Calculated properties

Crystal & Case & Functional & Mean NN distance [Å] & Vertical distance between the film's topmost and bottommost nuclei [Å] & Minimum nearest-neighbour distance [Å] \\
\hline
anti-K2NiF4-type Ca$_4$Bi$_2$O & (100)-oriented surface, film thickness 7.0 Å & PBEsol & 2.677 & 4.978 & 2.288 \\